Relaxed structures from a DFT study of the asymmetric 69° grain boundary (-3 -7 5)/(3 -1 11) in L10 TiAl

They can include metastable forms and reference structures, such as a clean host or a free molecule. Learned potentials proposed many of the starting structures, and made any amorphous part.

A form of the boundary (88 Al and 88 Ti atoms), relaxed in r2SCAN:
176
Lattice="8.9694 0 0.0065 2.7216 10.5775 0.0014 -0.8026 0.44 30.3621" pbc="T T T"
Ti 1.361 5.289 0
Al 8.533 3.097 0.114
Ti 6.733 0.938 0.302
Al 7.654 9.358 0.508
Ti 5.848 7.18 0.702
Al 4.029 4.984 0.855
Ti 2.216 2.777 0.995
Al 0.434 0.619 1.193
Ti 10.329 9.061 1.382
Al 8.537 6.884 1.485
Ti 6.735 4.67 1.607
Al 4.914 2.491 1.823
Ti 3.114 0.341 2.032
Al 4.025 8.745 2.264
Ti 2.211 6.567 2.417
Al 9.396 4.356 2.487
Ti 7.61 2.195 2.658
Al 5.808 0.053 2.88
Ti 6.731 8.494 3.035
Al 4.909 6.26 3.167
Ti 3.062 4.029 3.326
Al 1.301 1.856 3.571
Ti 11.171 10.323 3.806
Ti 7.638 5.965 3.893
Al 9.41 8.134 3.947
Al 5.781 3.737 4.123
Ti 3.977 1.579 4.388
Al 4.912 10.024 4.68
Al 10.22 5.607 4.881
Ti 3.098 7.875 4.874
Ti 8.472 3.439 5.012
Al 6.672 1.308 5.304
Al 5.845 7.566 5.403
Ti 7.686 9.747 5.422
Ti 3.873 5.265 5.578
Al 2.23 3.063 5.913
Ti 0.355 1.035 6.243
Al 6.632 5.036 6.225
Ti 8.407 7.09 6.436
Al 10.259 9.402 6.384
Ti 4.874 2.854 6.751
Al 3.141 0.638 6.967
Al 2.101 6.82 7.141
Ti 9.473 4.349 7.503
Al 7.382 2.702 7.601
Ti 4.782 6.684 7.611
Al 6.65 8.794 7.777
Ti 3.775 9.262 7.798
Ti 5.973 0.312 8.177
Al 3.389 4.518 8.297
Ti 6.631 5.238 8.805
Ti 0.044 1.09 8.993
Ti 2.66 2.068 9.249
Al 9.158 6.305 9.17
Ti 5.365 2.798 9.598
Al 2.861 6.987 9.569
Al 5.495 7.743 9.889
Al 8.135 8.593 10.019
Ti 8.205 3.733 10.108
Al 10.789 9.378 10.165
Ti 1.837 4.529 10.542
Al 4.543 10.196 10.53
Al 4.493 0.446 10.805
Ti 4.581 5.353 10.83
Al 7.173 1.235 11.114
Ti 7.325 6.23 11.321
Al 0.957 2.077 11.518
Ti 9.997 7.084 11.628
Al 3.648 2.904 11.866
Ti 3.684 7.89 11.976
Al 6.345 3.745 12.214
Ti 6.368 8.701 12.263
Ti 9.039 9.496 12.519
Al 9.064 4.607 12.674
Ti 2.728 10.334 12.755
Al 2.787 5.436 13.025
Ti 2.731 0.544 13.057
Ti 5.441 1.353 13.37
Al 5.458 6.276 13.394
Ti 8.113 2.18 13.712
Al 8.161 7.13 13.78
Ti 1.854 2.989 14.057
Al 1.88 7.962 14.111
Ti 4.56 3.814 14.424
Al 4.568 8.787 14.433
Al 7.265 9.592 14.742
Ti 7.242 4.664 14.802
Al 9.962 10.398 15.038
Ti 0.97 5.508 15.181
Al 0.948 0.618 15.325
Al 3.646 1.424 15.621
Ti 3.668 6.352 15.56
Al 6.342 2.229 15.929
Ti 6.351 7.202 15.939
Al 9.031 3.054 16.251
Ti 9.056 8.027 16.306
Al 2.749 3.886 16.582
Ti 2.798 8.836 16.651
Al 5.452 4.74 16.969
Ti 5.47 9.663 16.993
Al 8.123 5.58 17.338
Ti 8.179 10.472 17.306
Ti 8.182 0.682 17.608
Al 1.846 6.409 17.688
Ti 1.871 1.52 17.844
Ti 4.543 2.315 18.099
Al 4.565 7.271 18.148
Ti 7.226 3.126 18.387
Al 7.262 8.112 18.497
Ti 0.913 3.932 18.735
Al 9.953 8.939 18.844
Ti 3.586 4.786 19.042
Al 3.737 9.781 19.248
Ti 6.33 5.663 19.532
Al 6.417 10.57 19.558
Al 6.368 0.82 19.833
Ti 9.074 6.487 19.82
Al 0.121 1.638 20.198
Al 2.775 2.423 20.344
Ti 2.705 7.283 20.254
Al 5.415 3.273 20.474
Al 8.049 4.029 20.793
Ti 5.545 8.218 20.765
Ti 8.25 8.948 21.114
Al 1.753 4.711 21.193
Ti 10.867 9.926 21.37
Ti 4.279 5.778 21.558
Al 7.521 6.498 22.066
Ti 4.937 10.704 22.186
Ti 7.136 1.754 22.565
Al 4.26 2.222 22.585
Ti 6.128 4.332 22.752
Al 3.528 8.314 22.762
Ti 1.438 6.667 22.859
Al 8.809 4.196 23.222
Al 7.769 10.378 23.396
Ti 6.036 8.162 23.612
Ti 2.504 3.926 23.927
Al 0.651 1.614 23.979
Al 4.279 5.98 24.138
Ti 10.555 9.981 24.12
Al 8.68 7.953 24.45
Ti 7.037 5.751 24.784
Ti 3.224 1.269 24.94
Al 5.066 3.45 24.96
Al 4.238 9.707 25.059
Ti 2.438 7.577 25.35
Ti 7.812 3.141 25.489
Al 0.69 5.409 25.481
Al 5.999 0.992 25.683
Ti 6.933 9.437 25.975
Al 5.129 7.279 26.24
Al 1.501 2.882 26.416
Ti 3.272 5.051 26.47
Ti -0.261 0.693 26.557
Al 9.609 9.16 26.792
Ti 7.848 6.987 27.037
Al 6.001 4.756 27.196
Ti 4.18 2.522 27.328
Al 5.102 10.963 27.482
Ti 3.3 8.821 27.704
Ti 8.699 4.449 27.946
Al 1.515 6.66 27.876
Al 6.885 2.271 28.099
Ti 7.796 10.675 28.331
Al 5.996 8.525 28.54
Ti 4.175 6.346 28.756
Al 2.373 4.132 28.878
Ti 0.581 1.955 28.98
Al 10.476 10.397 29.17
Ti 8.694 8.239 29.367
Al 6.882 6.032 29.508
Ti 5.062 3.836 29.661
Al 3.256 1.658 29.855
Ti 4.177 10.078 30.061
Al 2.377 7.919 30.248

A form of the boundary (90 Al and 90 Ti atoms), relaxed in r2SCAN:
180
Lattice="8.9694 0 0.0018 2.7216 10.5775 0.0055 -4.2712 2.1219 31.0464" pbc="T T T"
Ti 1.361 5.289 0
Al 8.526 3.122 0.213
Ti 6.719 0.944 0.367
Al 7.638 9.326 0.489
Ti 5.839 7.142 0.645
Al 4.047 4.996 0.841
Ti 2.254 2.836 1.027
Al 0.439 0.648 1.17
Ti 10.311 9.014 1.306
Al 8.516 6.839 1.511
Ti 6.715 4.687 1.726
Al 4.919 2.529 1.877
Ti 3.126 0.338 1.996
Al 4.04 8.72 2.14
Ti 2.239 6.562 2.322
Al 9.401 4.386 2.566
Ti 7.581 2.231 2.767
Al 8.504 10.599 2.844
Ti 6.701 8.397 2.993
Al 4.915 6.243 3.229
Ti 3.109 4.137 3.407
Al 1.324 1.924 3.526
Ti 2.21 10.278 3.61
Al 9.389 8.087 3.841
Ti 7.571 5.928 4.088
Ti 4.023 1.635 4.356
Al 5.793 3.783 4.359
Al 4.914 9.949 4.48
Ti 3.119 7.825 4.664
Al 1.304 5.675 4.934
Al 6.645 1.297 5.243
Ti 8.536 3.505 5.165
Ti 7.592 9.658 5.313
Al 5.801 7.484 5.589
Ti 0.322 0.86 5.929
Al 2.254 3.276 5.853
Ti 4 5.412 5.873
Al 10.319 9.304 6.128
Ti 8.391 7.19 6.415
Al 3.076 0.584 6.668
Al 6.708 4.974 6.692
Ti 4.793 2.824 7.088
Al 2.03 7.013 7.142
Ti 4.058 8.854 7.15
Al 7.623 2.455 7.495
Ti 8.667 10.653 7.71
Ti 0.467 4.819 7.881
Al 6.747 8.898 7.896
Ti 1.384 2.137 8.006
Al 2.546 10.625 8.51
Ti 3.342 5.372 8.656
Ti 5.894 6.537 8.838
Al 3.532 0.958 9.13
Ti 8.668 7.352 9.208
Al 6.031 1.809 9.589
Ti 2.369 8.161 9.676
Al -0.344 2.598 9.914
Ti 4.954 9.062 9.993
Al 2.385 3.32 10.099
Al 5.104 4.141 10.295
Al 7.739 5.022 10.545
Ti 7.787 9.834 10.477
Al 1.44 5.742 10.816
Ti 1.425 10.67 10.924
Ti 1.471 0.963 11.112
Al 4.165 6.598 11.142
Al 6.824 7.424 11.475
Ti 4.203 1.788 11.669
Al 0.569 8.206 11.846
Ti 6.867 2.659 11.987
Al 3.268 9.083 12.222
Ti 0.587 3.436 12.316
Ti 3.266 4.268 12.48
Al 5.941 9.91 12.582
Ti 5.958 5.096 12.823
Al 8.657 10.751 13.015
Ti -0.32 5.882 13.123
Al -0.319 1.01 13.365
Ti 2.362 6.696 13.396
Al 2.361 1.843 13.718
Ti 5.039 7.507 13.721
Ti 7.729 8.312 14.041
Al 5.045 2.709 14.114
Ti 1.473 9.142 14.395
Al -1.218 3.529 14.454
Al 1.49 4.342 14.757
Ti 4.167 9.961 14.76
Al 4.162 5.149 15.064
Ti 6.844 10.806 15.157
Al 6.851 5.957 15.376
Ti -2.133 1.068 15.523
Al 0.575 6.757 15.67
Ti 0.581 1.908 15.89
Al 3.263 7.565 15.982
Ti 3.259 2.753 16.287
Al 5.936 8.372 16.289
Al 8.644 9.185 16.592
Ti 5.953 3.572 16.651
Al 2.381 10.005 16.933
Ti -0.303 4.402 17.005
Ti 2.386 5.207 17.325
Al 5.065 10.871 17.328
Ti 5.064 6.018 17.651
Al 7.745 11.703 17.682
Ti 7.746 6.832 17.923
Al -1.232 1.963 18.032
Ti 1.468 7.618 18.223
Al 1.485 2.804 18.464
Ti 4.16 8.446 18.566
Ti 6.839 9.278 18.73
Al 4.158 3.631 18.825
Ti 0.559 10.055 19.059
Al 6.857 4.508 19.201
Ti 3.222 10.926 19.377
Al 0.602 5.29 19.571
Al 3.261 6.116 19.904
Ti 5.955 11.751 19.935
Ti 6.001 2.044 20.122
Al 5.985 6.972 20.23
Al -0.314 7.692 20.501
Ti -0.361 2.88 20.569
Al 2.322 8.573 20.751
Al 5.041 9.394 20.948
Ti 2.472 3.652 21.054
Al 7.77 10.116 21.132
Ti 5.057 4.553 21.37
Al 1.395 10.905 21.457
Ti -1.242 5.362 21.838
Al 3.893 11.756 21.917
Ti 1.532 6.177 22.208
Ti 4.084 7.342 22.391
Al 4.879 2.088 22.536
Ti 6.042 10.577 23.041
Al 0.679 3.816 23.15
Ti 6.958 7.895 23.165
Ti -1.241 2.061 23.337
Al -0.198 10.259 23.552
Ti 3.368 3.86 23.896
Al 5.396 5.701 23.905
Ti 2.633 9.889 23.959
Al 0.718 7.74 24.354
Al 4.35 12.13 24.378
Ti -0.965 5.523 24.631
Al -2.893 3.41 24.918
Ti 7.104 11.853 25.117
Ti 3.426 7.302 25.173
Al 5.172 9.438 25.193
Al 1.625 5.23 25.457
Ti -0.166 3.056 25.733
Al 0.78 11.417 25.803
Ti -1.11 9.209 25.882
Al 6.122 7.038 26.112
Ti 4.307 4.889 26.382
Al 2.511 2.765 26.567
Al 1.633 8.931 26.687
Ti 3.403 11.079 26.69
Ti -0.145 6.786 26.958
Al -1.963 4.626 27.205
Ti 5.216 2.436 27.436
Al 6.102 10.79 27.521
Ti 4.317 8.577 27.639
Al 2.511 6.471 27.817
Ti 0.725 4.317 28.054
Al -1.078 2.115 28.202
Ti -0.155 10.483 28.279
Al -1.975 8.327 28.48
Ti 5.187 6.152 28.725
Al 3.386 3.994 28.907
Ti 4.3 12.376 29.051
Al 2.506 10.185 29.169
Ti 0.71 8.026 29.32
Al -1.09 5.875 29.535
Ti -2.885 3.7 29.74
Al 6.987 12.066 29.876
Ti 5.171 9.878 30.02
Al 3.379 7.718 30.206
Ti 1.587 5.572 30.401
Al -0.212 3.388 30.557
Ti 0.706 11.77 30.679
Al -1.1 9.592 30.833

A form of the boundary (90 Al and 90 Ti atoms), relaxed in r2SCAN:
180
Lattice="8.9694 0 0.0016 2.7216 10.5775 -0.0101 -4.1666 2.0128 31.1275" pbc="T T T"
Ti 1.361 5.289 0
Al 8.521 3.125 0.233
Ti 6.717 0.942 0.39
Al 7.634 9.326 0.498
Ti 5.841 7.146 0.638
Al 4.052 5.003 0.83
Ti 2.261 2.847 1.02
Al 0.438 0.656 1.16
Ti 10.31 9.006 1.286
Al 8.506 6.831 1.516
Ti 6.704 4.684 1.741
Al 4.914 2.526 1.884
Ti 3.113 0.337 1.982
Al 4.043 8.722 2.117
Ti 2.248 6.563 2.305
Al 9.397 4.394 2.583
Ti 7.562 2.244 2.794
Al 8.499 10.588 2.865
Ti 6.685 8.393 3.015
Al 4.926 6.237 3.235
Ti 3.116 4.162 3.392
Al 1.317 1.934 3.517
Ti 2.228 10.292 3.56
Al 9.379 8.075 3.801
Ti 7.56 5.911 4.116
Ti 4 1.633 4.351
Al 5.773 3.778 4.408
Al 4.919 9.957 4.48
Ti 3.173 7.815 4.63
Al 1.302 5.706 4.955
Ti 8.525 3.488 5.195
Al 6.62 1.276 5.331
Ti 7.598 9.657 5.349
Al 5.815 7.485 5.614
Al 2.254 3.3 5.784
Ti 0.351 0.864 5.938
Ti 3.989 5.434 5.914
Al 10.351 9.309 5.886
Ti 8.388 7.201 6.452
Al 3.073 0.602 6.647
Al 6.707 4.958 6.724
Al 1.981 7.136 7.217
Ti 4.083 8.869 7.17
Ti 4.704 2.923 7.298
Al 7.644 2.429 7.541
Ti 0.509 4.824 7.883
Al 6.815 8.924 7.947
Ti 1.479 2.235 7.958
Ti 9.341 9.92 8.127
Ti 3.362 5.426 8.695
Al 2.983 10.654 8.757
Ti 5.943 6.498 8.892
Al 3.499 0.836 9.151
Ti 8.714 7.304 9.248
Al 6.055 1.629 9.524
Ti 2.415 8.166 9.759
Al -0.283 2.52 9.924
Al 2.458 3.287 10.108
Ti 5.054 8.967 10.087
Al 5.164 4.041 10.232
Ti 7.826 9.749 10.531
Al 7.796 4.949 10.578
Al 1.49 5.695 10.87
Ti 1.472 10.594 10.974
Ti 1.532 0.919 11.174
Al 4.214 6.523 11.19
Al 6.888 7.336 11.544
Ti 4.256 1.714 11.649
Al 0.615 8.135 11.928
Ti 6.911 2.556 11.996
Ti 0.632 3.373 12.335
Al 3.325 9.02 12.294
Ti 3.323 4.195 12.497
Al 5.999 9.845 12.652
Ti 6.008 4.996 12.824
Al 8.694 10.678 13.067
Ti -0.271 5.798 13.187
Al -0.267 0.942 13.406
Ti 2.416 6.624 13.455
Al 2.42 1.774 13.751
Ti 5.095 7.429 13.763
Al 5.095 2.621 14.13
Ti 7.782 8.235 14.12
Al -1.175 3.441 14.471
Ti 1.526 9.075 14.458
Al 1.549 4.261 14.787
Ti 4.217 9.895 14.817
Al 4.215 5.066 15.092
Ti 6.894 10.731 15.208
Al 6.894 5.871 15.406
Ti 0.641 11.568 15.555
Al 0.636 6.689 15.724
Ti 0.636 1.828 15.922
Al 3.315 7.493 16.038
Ti 3.313 2.665 16.314
Al 5.981 8.298 16.344
Ti 6.004 3.484 16.672
Al 8.705 9.118 16.659
Ti -0.253 4.325 17.01
Al 2.435 9.938 17
Ti 2.435 5.13 17.367
Al 5.11 10.785 17.38
Ti 5.114 5.936 17.675
Al 7.797 11.618 17.724
Ti 7.8 6.761 17.943
Al -1.164 1.881 18.063
Ti 1.522 7.564 18.306
Al 1.531 2.714 18.479
Ti 4.207 8.364 18.633
Al 4.204 3.539 18.836
Ti 6.898 9.187 18.795
Ti 0.618 10.003 19.134
Al 6.915 4.425 19.202
Ti 3.273 10.845 19.481
Al 0.642 5.223 19.586
Al 3.316 6.036 19.94
Ti 5.998 11.641 19.957
Ti 6.058 1.965 20.157
Al 6.04 6.864 20.26
Ti -0.296 2.81 20.599
Al -0.266 7.61 20.552
Al 2.366 8.518 20.898
Ti 2.476 3.592 21.044
Al 5.072 9.272 21.022
Al 7.813 10.04 21.206
Ti 5.115 4.393 21.371
Al 1.475 10.93 21.606
Ti -1.185 5.255 21.883
Al 4.03 11.723 21.979
Ti 1.587 6.062 22.238
Al 4.547 1.905 22.373
Ti 4.168 7.134 22.435
Ti -1.811 2.639 23.003
Al 0.715 3.635 23.183
Ti 7.02 7.736 23.247
Ti 6.051 10.324 23.172
Al -0.114 10.131 23.589
Ti 2.826 9.637 23.832
Al 5.549 5.423 23.913
Ti 3.447 3.691 23.96
Al 0.823 7.601 24.407
Al 4.457 11.957 24.483
Ti -0.858 5.358 24.678
Al -2.822 3.25 25.245
Ti 3.541 7.125 25.216
Ti 7.179 11.696 25.192
Al 5.276 9.259 25.346
Al 1.714 5.075 25.516
Ti -0.068 2.902 25.781
Al 0.91 11.283 25.799
Ti -0.995 9.071 25.936
Al 6.227 6.853 26.175
Ti 4.357 4.744 26.5
Al 2.61 2.602 26.65
Al 1.757 8.781 26.722
Ti 3.53 10.926 26.779
Ti -0.031 6.649 27.015
Al -1.849 4.485 27.329
Ti 5.301 2.267 27.57
Al 6.212 10.625 27.613
Ti 4.414 8.397 27.738
Al 2.604 6.322 27.895
Ti 0.845 4.167 28.115
Al -0.969 1.971 28.265
Ti -0.033 10.315 28.336
Al -1.867 8.165 28.547
Ti 5.282 5.996 28.825
Al 3.487 3.837 29.013
Ti 4.417 12.223 29.148
Al 2.615 10.033 29.246
Ti 0.826 7.875 29.389
Al -0.976 5.728 29.614
Ti -2.78 3.553 29.844
Al 7.092 11.904 29.97
Ti 5.268 9.712 30.11
Al 3.478 7.557 30.301
Ti 1.689 5.413 30.493
Al -0.105 3.233 30.632
Ti 0.813 11.617 30.74
Al -0.991 9.434 30.898
